DFT results

When HfTi5C3N3 (P4mm) is calculated with DFT-r2SCAN, the density of electronic states g(E) within roughly 0.4 eV on either side of the Fermi level is 0.315 states/eV per atom. We ran DFT-PBEsol on Lu substituting for V in B2 VRu (Pm-3m) (6.25% Lu) and found that its density of electronic states g(E) within roughly 0.4 eV on either side of the Fermi level is 1.405 states/eV per atom. We ran DFT-r2SCAN on RbGeVCl6 (P312, #149) (remark: without LO-TO splitting) and found that its maximum zone-center phonon frequency (no LO-TO splitting) is 305 1/cm. We ran HSEsol+SOC on the (110) surface of SrReO3 (C2/m) (15.6 Å film) and found that its calculated direct gap Eg,dir is 1.842 eV. We ran DFT-HSE06 on Co3Si (Cmcm) (remark: doubtful: the cells may be in different spin or electronic states, so their differences needn't come from the stated change) and found that its density of electronic states g(E) within roughly 0.2 eV on either side of the Fermi level is 0.382 states/eV per atom, its degree of spin polarisation around EF is -25.60 % and its largest local magnetic moment (spin contribution) is 2.080 μB. We ran MACE-MPA-0+D3(BJ) (machine-learned potential) on LiBaSr3Bi3O12 (R-3m, #166) (remark: doubtful: the cell and its end members may not have kept one structure) and found that its E_mix (ref. LiBa4Bi3O12 and LiSr4Bi3O12, both Im-3m) is -0.564 meV per atom. When K substituting for Ba in cubic perovskite BaMoO3 (Pm-3m) (1 in 8) is calculated with r2SCAN+SOC (remark: doubtful), the substitution energy E_sub is 1.74 eV. We ran r2SCAN+D3(BJ)-ATM+SOC on the NbV6Mo2(001) surface (C2/m, #12) (film thickness 8.7 Å) and found that its surface energy γ is 3.22 J/m2. We ran DFT-HSE06 on the neutral point defect V_W in WMo2CrN4 (P-6m2, #187) (supercell size: 32 atoms, reference: pure elements) (remark: doubtful: it includes the strain energy of another functional's geometry) and found that its defect formation enthalpy ΔHf is 1.68 eV. When Au substituting for Pd in PdIn (Pm-3m) (1 in 16) is calculated with DFT-r2SCAN, the substitution energy E_sub is 0.97 eV. When the point defect B_C (site 2 of 3) in Mo4C3Si (Pmm2, #25) (16.7% B doping) is calculated with DFT-PBEsol, the density of electronic states g(E) within roughly 0.4 eV on either side of the Fermi level is 0.440 states/eV per atom. When Zr2PdAl3 (P63/mmc, #194) is calculated with PET-OMat-S (machine-learned potential), the average volume per atom is 17.5 A^3/atom. We ran DFT-r2SCAN on Ca2LaRuO6 (R-3, #148) and found that its largest local magnetic moment (spin contribution) is 2.110 μB and its median optical excitation energy is 6.261 eV. When the Au3Ge2(100) surface (P-1, #2) (film thickness 14.7 Å) is calculated with DFT-HSE06, the vacuum work function is 4.73 eV. We ran MS0 on wurtz-stannite Ag2HgGeS4 (Pmn21, #31) and found that its mh* (harmonic average over directions) is 0.360 mₑ and its median optical excitation energy is 5.026 eV. We ran DFT-r2SCAN on the (10-10) surface of CoAlF6 (R-3) (4.3 Å film) (remark: doubtful: the cells may differ in a second way, such as a distortion that only some of them made, so their differences needn't come from the stated change) and found that its surface energy γ is 0.40 J/m2. Experimentally, BaSi2 (Pnma) has a band gap of 1.3 eV (orthorhombic BaSi2 type, 300 K, indirect). When orthorhombic BaSi2 (Pnma) is calculated with RS-DDH, the calculated width of the largest electronic gap close to EF is 1.242 eV and the calculated electronic gap between occupied and empty levels is 1.242 eV. When the point defect Te_As in Cs2GeAs2 (Ibam, #72) (on 1 of 12 sublattice sites) is calculated with DD-PBE0 (remark: doubtful), the calculated width of the largest electronic gap close to EF is 0.842 eV. We ran DFT-r2SCAN on the point defect S_C in cubic Ti2C (25% S doping) and found that its density of electronic states g(E) within roughly 0.4 eV on either side of the Fermi level is 0.779 states/eV per atom. When the neutral point defect O_i in Ru2CuAl3 (P4/mmm, #123) (supercell size: 24 atoms, reference: pure elements) is calculated with DFT (LDA) (remark: doubtful: it includes the strain energy of another functional's geometry), the defect formation enthalpy ΔHf is -2.82 eV. We ran DFT (LDA) on Ag3AsO4 (P-43n, #218) and found that its density of electronic states g(E) within roughly 0.4 eV on either side of the Fermi level is 0.316 states/eV per atom. When the point defect Sn_Al in Mg2RhAl4Ge2 (C2/m, #12) (on 1 of 16 sublattice sites) is calculated with MS-PBEl, the density of electronic states g(E) within roughly 0.4 eV on either side of the Fermi level is 0.261 states/eV per atom. When the Co2Pd2Ni3(100) surface (Imm2, #44) (film thickness 5.1 Å) is calculated with SevenNet-0 (machine-learned potential), the surface energy γ is 1.97 J/m2. We ran DFT-HSE06 on the BeTlBr3(001) surface (C2/m, #12) (film thickness 16.3 Å) and found that its IP is 7.28 eV.